DFT-r2SCAN predicts that Hf2IrH2 in I4/mmm has a formation energy of -0.72 eV/atom.
DFT-r2SCAN gives Li3SrAlTe4 (lithium strontium aluminum telluride) in No. 62 a net magnetic moment of 0.00 μB/atom.